Calculated properties

Formula & System & Method & Remark & Result \\
\hline
a-In-Zn-O (cation ratio In:Zn = 1:5) & Zn atom (bonded to 4 O; 2.50 Å from the defect) at an O vacancy (charge +2; the missing O was bonded to 1 In and 3 Zn; nearest metals Zn at 2.2 Å, In at 2.3 Å, Zn at 2.3 Å, Zn at 2.5 Å and Zn at 3.3 Å) & HSE06 on r2SCAN geometries & such values missed their lab check; a learned potential made the glass; the sign means little, as η is near 1 & ⁶⁷Zn quadrupolar coupling constant C_Q -16.4 MHz \\
amorphous In-Ga-Zn oxide (In:Ga:Zn = 1:3:6) & Zn atom (bonded to 4 O; 3.30 Å from the defect) at interstitial H (charge +1; as a hydroxyl; nearest metals Zn at 2.2 Å, Zn at 2.4 Å, Ga at 2.4 Å, In at 2.7 Å and Zn at 2.8 Å) & HSE06 on r2SCAN geometries & such values missed their lab check; a learned potential made the glass & ⁶⁷Zn quadrupolar coupling constant C_Q -19.9 MHz \\
amorphous Ga-Zn oxide (Ga:Zn = 1:5) & Zn atom (bonded to 4 O at 1.95 to 1.99 Å) (the higher in coupling of 2 such), defect-free, quenched sample 7 & LAK on r2SCAN geometries & such values missed their lab check; a learned potential made the glass & ⁶⁷Zn quadrupolar coupling constant C_Q 14.3 MHz \\
a-Ga-Zn-O (cation ratio Ga:Zn = 1:2) & Zn atom (bonded to 4 O; 3.09 Å from the defect) at interstitial H (charge -1; as H on metal; nearest metals Ga at 1.6 Å, Zn at 2.9 Å, Zn at 3.1 Å, Ga at 3.2 Å and Zn at 3.4 Å) & LAK on r2SCAN geometries & such values missed their lab check; a learned potential made the glass; usually not the lowest form at this charge & ⁶⁷Zn quadrupolar coupling constant C_Q -20.4 MHz \\
a-Ga-Zn-O (cation ratio Ga:Zn = 1:1) & Zn atom (with a share of the trapped electrons; neighbours O at 1.91 and 1.97 Å; nearest metal Ga at 2.41 Å; 2.61 Å from the defect) at interstitial H (charge -1; as a hydroxyl; nearest metals Zn at 2.4 Å, Ga at 2.5 Å, Ga at 2.6 Å, Zn at 2.6 Å and Ga at 2.9 Å) & r2SCAN & such values missed their lab check; a learned potential made the glass; metals trap two of the electrons & ⁶⁷Zn quadrupolar coupling constant C_Q 44.4 MHz; electric-field-gradient (EFG) asymmetry η 0.39 \\
amorphous In-Zn oxide (In:Zn = 1:3) & Zn atom (bonded to 4 O; 2.91 Å from the defect) at interstitial H (charge +1; as a hydroxyl; nearest metals Zn at 2.3 Å, Zn at 2.5 Å, In at 2.6 Å, In at 2.9 Å and Zn at 2.9 Å) & HSE06 on r2SCAN geometries & such values missed their lab check; a learned potential made the glass; includes a lasting rearrangement of the glass; the sign means little, as η is near 1 & ⁶⁷Zn quadrupolar coupling constant C_Q -18.4 MHz \\
amorphous mixed oxide of indium, gallium and zinc in the atomic proportions 1:2:1 & Zn atom (bonded to 4 O; 2.92 Å from the defect) at an O vacancy holding one H (charge -1; as H on metal; the missing O was bonded to 1 In, 1 Ga and 1 Zn; nearest metals Ga at 1.6 Å, Zn at 1.7 Å, In at 2.5 Å, Zn at 3.2 Å and Ga at 3.2 Å) & LAK on r2SCAN geometries & such values missed their lab check; a learned potential made the glass; metals trap two of the electrons, and in HSE06 such forms are almost never as stable as charge +1 & ⁶⁷Zn quadrupolar coupling constant C_Q -22.7 MHz \\
amorphous In-Zn oxide (In:Zn = 1:2) & Zn atom (bonded to 5 O; to 4 O without the defect; 2.54 Å from the defect) at interstitial H (charge -1; as a hydroxyl; nearest metals Zn at 2.2 Å, In at 2.5 Å, Zn at 2.5 Å, Zn at 2.6 Å and Zn at 2.7 Å) & r2SCAN & such values missed their lab check; a learned potential made the glass; it may ionize in a larger cell; metals trap two of the electrons, and in HSE06 such forms are almost never as stable as charge +1; includes a lasting rearrangement of the glass & ⁶⁷Zn quadrupolar coupling constant C_Q -12.4 MHz; electric-field-gradient (EFG) asymmetry η 0.78 \\
amorphous In-Ga-Zn oxide (In:Ga:Zn = 1:1:2) & Zn atom (bonded to 4 O; 2.56 Å from the defect) at interstitial H (charge -1; as a hydroxyl; nearest metals Zn at 2.5 Å, Zn at 2.6 Å, Zn at 2.6 Å, Zn at 2.6 Å and In at 2.7 Å) & HSE06 on r2SCAN geometries & such values missed their lab check; a learned potential made the glass; it may ionize in a larger cell; metals trap two of the electrons, and in HSE06 such forms are almost never as stable as charge +1; includes a lasting rearrangement of the glass & ⁶⁷Zn quadrupolar coupling constant C_Q 27.2 MHz \\
a-Ga-Zn-O (cation ratio Ga:Zn = 2:1) & Zn atom (with a share of the trapped electrons; neighbours O at 1.99, 2.10 and 2.35 Å; nearest metal Ga at 2.37 Å; 3.24 Å from the defect) at an O vacancy holding one H (charge -1; as H on metal; the missing O was bonded to 2 Ga and 2 Zn; nearest metals Ga at 1.6 Å, Ga at 2.1 Å, Zn at 2.4 Å, Zn at 3.3 Å and Zn at 3.4 Å) & HSE06 on r2SCAN geometries & such values missed their lab check; a learned potential made the glass; metals trap two of the electrons; includes a lasting rearrangement of the glass & ⁶⁷Zn quadrupolar coupling constant C_Q -32.4 MHz; electric-field-gradient (EFG) asymmetry η 0.75 \\
amorphous mixed oxide of indium, gallium and zinc in the atomic proportions 2:1:2 & Zn atom (bonded to 4 O; 3.71 Å from the defect) at an O vacancy holding one H (charge -1; as H on metal; the missing O was bonded to 1 In, 1 Ga and 1 Zn; nearest metals Ga at 1.5 Å, Zn at 1.9 Å, In at 2.0 Å, Zn at 3.4 Å and Zn at 3.7 Å) & HSE06 on r2SCAN geometries & such values missed their lab check; a learned potential made the glass; it may ionize in a larger cell; metals trap two of the electrons, and in HSE06 such forms are almost never as stable as charge +1 & ⁶⁷Zn quadrupolar coupling constant C_Q 22.7 MHz \\
amorphous mixed oxide of indium, gallium and zinc in the atomic proportions 3:1:1 & Zn atom (bonded to 4 O; 3.67 Å from the defect) at interstitial H (charge -1; as a hydroxyl; nearest metals In at 2.7 Å, In at 2.7 Å, In at 2.7 Å, In at 2.8 Å and Ga at 3.1 Å) & r2SCAN & such values missed their lab check; a learned potential made the glass; metals trap two of the electrons, and in HSE06 such forms are almost never as stable as charge +1; includes a lasting rearrangement of the glass & ⁶⁷Zn quadrupolar coupling constant C_Q 12.3 MHz; electric-field-gradient (EFG) asymmetry η 0.15 \\
amorphous mixed oxide of indium, gallium and zinc in the atomic proportions 5:1:6 & Zn atom (bonded to 4 O; to 5 O without the defect; 2.78 Å from the defect) at an O vacancy holding two H (charge 0; as two H on metals; the missing O was bonded to 1 In and 2 Zn; nearest metals Zn at 1.9 Å, In at 2.1 Å, Zn at 2.1 Å, Zn at 2.8 Å and Zn at 3.0 Å) & LAK on r2SCAN geometries & such values missed their lab check; a learned potential made the glass; includes a lasting rearrangement of the glass & ⁶⁷Zn quadrupolar coupling constant C_Q -23.7 MHz \\
amorphous mixed oxide of indium, gallium and zinc in the atomic proportions 2:1:3 & Zn atom (bonded to 5 O; 3.95 Å from the defect) at an O vacancy (charge 0; the missing O was bonded to 1 In and 3 Zn; nearest metals In at 1.4 Å, Zn at 1.9 Å, Zn at 2.0 Å, Zn at 2.2 Å and Zn at 3.2 Å) & r2SCAN & such values missed their lab check; a learned potential made the glass & ⁶⁷Zn quadrupolar coupling constant C_Q -30.8 MHz; electric-field-gradient (EFG) asymmetry η 0.51 \\
amorphous In-Ga-Zn oxide (In:Ga:Zn = 2:1:1) & Zn atom (bonded to 4 O; to 5 O without the defect; 3.64 Å from the defect) at an O vacancy holding one H (charge -1; as H on metal; the missing O was bonded to 1 In, 1 Ga and 1 Zn; nearest metals Zn at 1.5 Å, Ga at 1.8 Å, In at 2.0 Å, Ga at 2.7 Å and Zn at 3.5 Å) & LAK on r2SCAN geometries & such values missed their lab check; a learned potential made the glass; the structure isn't a minimum in HSE06; it may ionize in a larger cell; metals trap two of the electrons, and in HSE06 such forms are almost never as stable as charge +1 & ⁶⁷Zn quadrupolar coupling constant C_Q -25.5 MHz \\
amorphous mixed oxide of indium, gallium and zinc in the atomic proportions 2:3:1 & Zn atom (bonded to 4 O; 3.28 Å from the defect) at interstitial H (charge -1; as H on metal; nearest metals Ga at 1.7 Å, In at 1.9 Å, Ga at 2.8 Å, Ga at 3.0 Å and Ga at 3.0 Å) & LAK on r2SCAN geometries & such values missed their lab check; a learned potential made the glass; usually not the lowest form at this charge; the sign means little, as η is near 1 & ⁶⁷Zn quadrupolar coupling constant C_Q 20.3 MHz \\